short-circuited Ru(0001)/wurtzite AlN(0001)/Ru(0001) capacitor, 8 cation planes thick, hcp Ru strained to fit the film, abrupt single-domain model, with 1 N added for each outermost cation at its top interface, polarized toward the top interface
functional: PBEsol with a finer k-mesh on r2SCAN+rVV10 geometries
remark: not checked against measurements; includes any change in the interface's reconstruction
excess-N formation energy E_f relative to the stoichiometric interface (μN from N₂ at 0 K, uncorrected): -0.93 eV per N added

ferroelectric Pca2_1 Hf₀.₅Zr₀.₅O₂(001) film sandwiched between Ta-terminated TaN(111) electrodes under short-circuit conditions, 8 cation planes across the film, ordered alloy, misfit taken up by straining the rock-salt TaN, abrupt single-domain approximation, P measured from cubic fluorite, 1/2 N inserted per terminal cation at the top interface, downward polarization
functional: PBEsol on r2SCAN+rVV10 geometries
remark: not checked against measurements; an electrode reconstructed; an electrode reconstructed in the reference capacitor; includes any change in the interface's reconstruction
excess-N formation energy E_f relative to the stoichiometric interface (μN from N₂ at 0 K, uncorrected): -3.91 eV per N added

a shorted capacitor of wurtzite Al0.67Sc0.33N (0001) between W(110) electrodes, 8 cation planes thick, ordered alloy with zigzag chains of the rarer cation, bcc W strained to fit the film, abrupt single-domain model, with 1 N added for each outermost cation at its top interface, polarized away from the top interface
functional: RPBE on r2SCAN+rVV10 geometries
remark: not checked against measurements; an electrode reconstructed; includes any change in the interface's reconstruction
excess-N formation energy E_f relative to the stoichiometric interface (μN from N₂ at 0 K, uncorrected): -0.03 eV per N added